{"compound": "H_i in a-InGaZnO4", "method": "HISS", "remark": "a learned potential made the glass; not checked against measurements", "standard deviation over sites of the lowest single-hop barrier (charge +1, the proton moves to another O) [eV]": 0.27}
{"compound": "amorphous Al2O3 with 7.2 OH per nm²", "system": "reaction O-H* + MoCl5 → O-MoCl4* + HCl at a full inhibitor layer of acetylacetone (enol) (bound by Hacac + OH* → C5H7O2* + H2O; 3.6 per nm²), 1.11 nm² cell, gas at 10 Pa", "method": "transition-state theory on rev-vdW-DF2//r2SCAN+rVV10", "remark": "not checked against measurements; a surface atom is drawn up, over an unknown barrier; an unconfirmed saddle; one patch of a glass that a learned potential made; the adsorbed precursor is ionized, so this holds only at about one per cell; the slab has a lower form; with estimated vibrations", "Arrhenius activation energy of the reaction from the adsorbed state (400 °C) [eV]": 1.89, "log10 of the rate constant of the reaction from the adsorbed state in s⁻¹ (400 °C)": -3.8}
{"compound": "otherwise Cl-covered Si(001)-2×1", "system": "band of the bend of SiH bonded to three Si (2 modes per cell) at the reacting site after the step H2Se(g) → SeH* + H* (at the two atoms of one dimer (bare Si and bare Si)), 2.4 nm² cell", "method": "rev-vdW-DF2", "remark": "not checked against measurements; the product may have lower forms", "infrared intensity (per cell, field normal to the surface) [km/mol]": 0.0}
{"compound": "perovskite cell of 4 SrTiO3 units with 1 of its titanium atoms replaced by hafnium", "system": "(111)-oriented film under +2% biaxial strain, space group P1", "method": "r2SCAN+rVV10", "remark": "not checked against measurements; for one orientation of the dopants", "share of O in the valence band edge": 0.97, "share of Ti in the conduction band edge": 0.89, "share of O in the conduction band edge": 0.09}
{"compound": "α-AlF3", "space_group": "No. 167", "system": "Na interstitial", "method": "r2SCAN", "remark": "a lower state may be missing", "unpaired electrons (charge +1)": 0.0, "unpaired electrons (charge 0)": 1}
{"compound": "the transition state of the gas-phase protolysis AlCl3 + HI → AlCl2I + HCl", "system": "singlet path", "method": "ωB97X-D3(BJ)", "Al-Cl distance (breaking bond) [Å]": 2.24, "Al-Cl Mayer bond order (breaking bond)": 0.80, "H-I distance (breaking bond) [Å]": 1.85, "H-I Mayer bond order (breaking bond)": 0.54, "Al-I distance (forming bond) [Å]": 2.62, "Al-I Mayer bond order (forming bond)": 0.72}
{"compound": "rutile SnO2", "system": "As interstitial, growth conditions chosen to minimise the dopant's formation energy, As chemical potential 0 eV referenced to the element", "method": "r2SCAN with HSE06 band edges", "remark": "a lower state may be missing; an unsure finite-size correction; the guest may have taken a host atom's site; not checked against measurements", "formation energy with Fermi level at valence band top (charge +3) [eV]": -2.79, "formation energy with Fermi level in mid gap [eV]": 1.48}
{"compound": "clean Ge(001) 2×1", "system": "reaction SiHCl3(g) → SiCl3* + H* (dissociative adsorption) at neighbouring atoms of two dimers in one row (bare Ge and bare Ge), periodic surface cell, 2.56 nm²", "method": "HSE06-D3(BJ)//r2SCAN+rVV10", "remark": "not checked against measurements", "adsorption energy before reaction (negative if bound) [eV]": -0.60, "reaction energy (from the separated reactants to the product) [eV]": -1.69}
{"compound": "gaseous Hf(EtCp)(NMe2)2", "system": "name: bis(dimethylamido)(ethylcyclopentadienyl)hafnium", "method": "ωB97M-V without VV10//ωB97X-D3(BJ)", "remark": "not checked against measurements", "mean static electronic polarizability [Å³]": 28.8}
{"compound": "interstitial H in a non-crystalline In-Ga-Zn mixed oxide (In:Ga:Zn = 3:2:1 by moles of metal)", "system": "simulation cell of 174 atoms, sample ID 7", "method": "r2SCAN", "remark": "a learned potential made the glass; not checked against measurements", "mean energy over all O sites, relative to the most stable form found (charge +1) [eV]": 0.95, "standard deviation of the energy over all O sites (charge +1) [eV]": 0.37}
{"compound": "Al(CH3)Cp adsorbed on Al-terminated θ-CuAl2(001)", "method": "RPBE//rev-vdW-DF2", "remark": "the same calculation in rev-vdW-DF2 missed its lab check; a bond is so stretched that an adsorbate may be little more than its pieces", "formation energy (against Al(s), CH4(g) and H2(g)) [eV]": 7.22}
{"compound": "alpha-quartz SiO2", "system": "native Si interstitial, charge +4, atom: Si with 4 O at 1.56 to 1.75 Å and 1 Si at 2.62 Å, part of the defect", "method": "r2SCAN", "Bader charge of Si (ground state) [e]": 3.20, "change in the Bader charge of Si (from the perfect crystal) [e]": -0.03}
{"compound": "the gas-phase dissociation NiF(OH) → NiF + OH", "method": "PBE0-D3(BJ)//ωB97X-D3(BJ)", "remark": "not checked against measurements", "bond dissociation energy at 0 K [eV]": 4.15}
{"compound": "Ge–Te oxidation by H2O2(aq) in GeTe modeled as the GeH2(OH)-TeGeH3 cluster", "system": "extra explicit H2O: 3, etchant: 1 mol/L, reaction type: multistep oxidation", "method": "ωB97M-V/SMD//B3LYP-D4", "remark": "this method missed its lab check", "electronic energy of the fourth transition state relative to the separated reactants (2 H transfers) [kJ/mol]": -164.9, "electronic energy of the fourth intermediate relative to the separated reactants (with the bond whole after the oxidant has split) [kJ/mol]": -194.3, "electronic energy of the fifth transition state relative to the separated reactants (Ge-O forms, Ge-Te breaks and Te-O breaks) [kJ/mol]": -175.0, "electronic energy of the product complex relative to the separated reactants [kJ/mol]": -276.5}
{"compound": "D019 MoRh3", "space_group": "No. 194", "system": "geometry optimized at the r²SCAN level", "method": "r2SCAN with spin–orbit coupling + Boltzmann transport with a constant mean free path", "remark": "the same calculation in r2SCAN missed its lab check", "apparent carrier density from the size of the mean Hall coefficient at 295 K [×10²² cm⁻³]": 6.79, "Hall mobility at 295 K per nm of mean free path [cm²/(V s)]": 1.01}
{"compound": "the gas-phase dissociation SiMe2(OtBu)⁻ → SiMe(OtBu) + CH3⁻", "method": "ωB97M-V//ωB97X-D3(BJ)", "remark": "not checked against measurements", "dissociation energy at 0 K [eV]": 3.09}
{"compound": "the gas-phase dissociative ionization e⁻ + AlMe(SiH3) → AlMe⁺ + SiH3 + 2 e⁻", "method": "PBE0-D3(BJ)//ωB97X-D3(BJ)", "remark": "not checked against measurements", "thermochemical threshold energy at 0 K [eV]": 9.24}
{"compound": "antiparallel bilayer HfSe2 with AbC AcB stacking", "system": "stacking written from the bottom layer up, anion sites capitalized, field-effect doping with two symmetric gates, 300 K electronic temperature, no relaxation upon doping, top vacuum referenced to bottom vacuum, both extrapolated to the midpoint between the two surface atomic planes", "method": "rev-vdW-DF2", "remark": "the same calculation in r2SCAN+rVV10 missed its lab check", "electrostatic potential step with 3×10¹³ electrons per cm² [mV]": 21.4}
{"compound": "polar orthorhombic (Pca21) Hf0.5Zr0.5O2 with Ga on 12.5% of the cation sites and compensating vacancies on 3.12% of the O sites", "system": "(001) film at 0% biaxial strain, one quasi-random Hf14Zr14Ga4O62 cell, single domain, axis 1 the long one and 3 along the polarization as counted from fluorite", "method": "PBEsol", "remark": "not checked against measurements", "elastic constant C11 [GPa]": 307, "elastic constant C22 [GPa]": 350, "elastic constant C33 [GPa]": 356, "elastic constant C23 [GPa]": 123, "elastic constant C13 [GPa]": 97, "elastic constant C12 [GPa]": 122}
{"compound": "solid Ru(C5H5)2", "system": "molecular crystal, space group Pnma, 4 formula units per primitive cell", "method": "rev-vdW-DF2", "remark": "this method missed its lab check on differences between like compounds; melting and decomposition are ignored; this method overstates metal-organics' vapor pressures, on average over tenfold; this functional's sublimation energies depend on the pseudopotentials", "log10 of the vapor pressure in Pa (25 °C)": -0.2, "log10 of the vapor pressure in Pa (75 °C)": 1.9, "log10 of the vapor pressure in Pa (125 °C)": 3.5, "sublimation temperature at a vapor pressure of 1 Torr [K]": 354}
{"compound": "CaRh2Ge2", "space_group": "No. 139", "system": "(101) surface orientation, [010] transport direction, no grain boundaries, purely diffuse surface scattering", "method": "r2SCAN + a Boltzmann size-effect model", "remark": "not checked against measurements; its bulk resistivity comes from a calculation that missed its lab check", "square-wire resistivity at 295 K (5 nm wide) [μΩ cm]": 65.2, "square-wire resistivity at 295 K (10 nm wide) [μΩ cm]": 40.7, "square-wire resistivity at 295 K (20 nm wide) [μΩ cm]": 28.3}
{"compound": "vacuum-separated HfO2 (111) slab containing 5 cation layers and constructed from the monoclinic structure (space group P21/c)", "system": "O → NH substitution, 4 per 49 Å² on each side", "method": "r2SCAN+rVV10", "remark": "not checked against measurements; sensitive to the arrangement of H; the k-mesh can miss a band edge", "ionisation energy (mean of both faces) [eV]": 5.12, "electron affinity (mean of both faces) [eV]": 1.13, "theoretical band gap (counting any surface states) [eV]": 3.99}
{"compound": "Cu", "space_group": "Fm-3m", "system": "under a constant hydrostatic pressure of 8 GPa, in tension along [100], other stresses relaxed, stress and strain counted from the hydrostatic state", "method": "r2SCAN", "remark": "past the first instability in r2SCAN", "transverse strain (along [010], at 25% tensile strain) [%]": -5.8, "transverse strain (along [010], at 27.5% tensile strain) [%]": -6.1, "transverse strain (along [010], at 30% tensile strain) [%]": -6.3, "transverse strain (along [010], at 32.5% tensile strain) [%]": -6.5, "transverse strain (along [010], at 35% tensile strain) [%]": -6.7, "transverse strain (along [010], at 37.5% tensile strain) [%]": -6.8}
{"compound": "wurtzite Al0.67Sc0.33N with Ga on 8.33% of the cation sites", "system": "(0001) film at 0% biaxial strain, one quasi-random Al28Sc16Ga4N48 cell", "method": "PBEsol", "remark": "not checked against measurements", "longitudinal sound speed along c at open circuit [km/s]": 8.20}